1. Si(100)-(2×1), with one F on each dimer atom, surface F atom (bonded to Si, and to Hf of the adsorbate; 0.1 Å above the adsorbate-free surface's top heavy atom) beside intact adsorbed HfCp(NMe2)3, coverage 0.85 per nm²: PBEsol ΔSCF on r²SCAN+rVV10 geometries (remark: its lab check passed, but had no case like this; partly dissociated, with a bond stretched by over 18%; at best metastable, as a reacted form is lower) F 1s binding energy (referenced to the vacuum level of the adsorbate-free surface, calibrated to one measured line) 690.70 eV
2. bare Co(0001), reaction AlCl3 → AlCl2* + Cl* (dissociative adsorption), 0.84 nm² cell: rev-vdW-DF2//r²SCAN+rVV10 (remark: not checked against measurements) adsorption energy of the reactant before it reacts (negative values mean binding) -1.78 eV, product energy referenced to the separated reactants, at the energetically preferred site found -1.92 eV
3. rutile tin dioxide, defect pair of tin-site gallium and tin-site zinc (Ga_{Sn}–Zn_{Sn}), charge -2, spin 1/2, about Cs symmetry, nucleus: Sn with 6 O at 2.06 to 2.07 Å, 4.82 Å from the atom with the most spin, mean of 2 alike: HSE06 hybrid DFT (remark: the isotropic part lacks core polarization) a_iso(¹¹⁹Sn) 8.21 MHz, A_dip(¹¹⁹Sn) (A∥ = A_iso + 2A_dip) -0.70 MHz
4. amorphous ternary oxide containing indium and zinc in a mole ratio of 1 to 3, O atom (bonded to 2 In and 2 Zn; 2.90 Å from the defect) at an O vacancy holding one H (charge -1; as H on metal; the missing O was bonded to 1 In and 3 Zn; nearest metals In at 1.5 Å, Zn at 1.8 Å, Zn at 1.9 Å, Zn at 2.2 Å and In at 3.3 Å): r2SCAN meta-GGA (remark: not checked against measurements; a learned potential made the glass; it may ionize in a larger cell; metals trap two of the electrons, and in HSE06 such forms are almost never as stable as charge +1; without the cell's charged background, about 0.2 eV higher per unit of positive charge; with the core hole its sign may differ) O 1s XPS binding energy shift (initial-state approximation) referenced to the mean of all O sites in the defect-free film 0.15 eV, initial-state O 1s core-level binding energy shift relative to the same atom in the defect-free structure -0.03 eV
5. InP(110) slab, initially bare, with I surface coverage of 12.2 atoms per square nanometre, 1.47 nm² cell: RPBE//r²SCAN+rVV10 (remark: a lower structure may exist; a rebuilt layer, which a real surface needn't reach; r2SCAN+rVV10 missed its lab check on level shifts) ΔE_vac vs. the unmodified surface (referenced to the potential deep in the slab) 0.85 eV
6. the aqueous cleavage of the Si-N bond of SiF3-NHCH3 (a cluster model of SiCN) by HF2⁻, 3 further explicit waters, etchant at 1 mol/L, associative path: ωB97M-V/SMD//B3LYP-D4 (remark: this method missed its lab check; no saddle was found, so a constrained structure stands in for it) electronic energy ΔE of the first TS (formation of the silicon-fluorine bond) with the isolated reactants as zero -28.6 kJ/mol
7. clean In₂O₃(111) surface of the bixbyite phase, reaction InCl3* + CO(g) → InCl3(CO)* at a top In atom (originally bonded to 5 O), 1.78 nm² cell: ωB97M-V//r²SCAN+rVV10 (remark: not checked against measurements; a state may be metastable; the last uptake includes an O atom's return to its site) ligand uptake energy (negative = exothermic) 0.27 eV
8. InAlP₂ [P4̄m2], aluminum-site chromium (Cr_{Al}): r2SCAN meta-GGA Bader charge on Cr for defect charge state q = +1 1.14 e, Bader charge on Cr for defect charge state q = 0 1.13 e, Bader charge on Cr for defect charge state q = -1 1.03 e, Bader charge on Cr for defect charge state q = -2 0.84 e
9. aqueous oxidation of the Si-H bond of Si(SiH₃)F₂-H (a cluster model of silicon) by peracetic acid with HF, 3 further explicit waters, etchant at 1 mol/L, its parts already together, multistep oxidation: PBE0-D3(BJ)/SMD//B3LYP-D4 (remark: this method missed its lab check) overall free-energy barrier ΔG‡ (25 °C, largest climb from the reactants or any earlier minimum) 58.4 kJ/mol, log10 of the Eyring rate constant per bond (s⁻¹) at 25 °C and 1 M preassociated etchant 2.6
10. H interstitial in amorphous In-Ga-O (In:Ga = 1:5), 180-atom sample no. 1, Fermi level at the conduction band minimum, against ½H2: DD-PBE0 (remark: a learned potential made the glass; not checked against measurements; includes a lasting rearrangement of the glass) E_form at the most stable site (OH beside 2 trapped e⁻, q = -1) -0.14 eV
11. zinc oxide (ZnO), oxygen-site boron (B_{O}), charge +3, B relaxed off the site, like an interstitial beside a vacancy, no free-carrier scattering, 1e20 defects/cm³: r²SCAN + T-matrix and Boltzmann transport (remark: this method missed its lab check on dopants that give free carriers; the defect's scattering is probably a little low; the longest shear waves are probably too slow) mean phonon-defect scattering rate τ⁻¹ at 0.5 THz from the force-constant perturbation VK alone 0.42 ns⁻¹, mean phonon-defect scattering rate τ⁻¹ at 1 THz from the force-constant perturbation VK alone 5.7 ns⁻¹
12. CaSi [Cmcm], interstitial N next to a vacancy of Ca: RPBE (remark: not checked against measurements) formation energy relative to the most stable N site in the extreme Ca-rich limit, where a native defect has zero formation energy 2.45 eV, formation energy relative to the most stable N site in the extreme Si-rich limit, where a native defect has zero formation energy 0.22 eV, defect formation energy relative to the lowest-energy N site, with chemical potentials halfway between their extremes 1.33 eV